Computed values

| formula | case | functional | remark | result |
|---|---|---|---|---|
| α-cristobalite SiO2(101) with 4.9 single silanols per nm² | etch step (*CH2)(*O)2SiF + HF(g) + NH3(g) → (*CH2)(*O)SiF2 + *OH + NH3(g) (HF breaking the Si-O back bond, with NH3 as the proton's relay; CH2 in place of one of the site's O neighbours), 1.63 nm² cell | HSE06-D3(BJ)//r2SCAN+rVV10 with a ωB97M-V cluster correction | r2SCAN+rVV10 missed its lab check on barriers; a lower adsorbed state, with the proton already passed, may exist | activation energy Ea with respect to the adsorbed reactant state 1.03 eV |
| H-terminated Si(111) (one H per surface Si atom) | etch step (*Si)GeHF2 + HCl(g) → *SiH + GeHClF2(g) (HCl breaking the last Ge-Si back bond), lateral cell size: 1.15 nm² | RPBE//r2SCAN+rVV10 | r2SCAN+rVV10 missed its lab check on barriers | activation energy Ea with respect to the adsorbed reactant state 1.96 eV; TS energy relative to isolated reactants 1.93 eV; Ea,rev (from adsorbed products) 2.15 eV |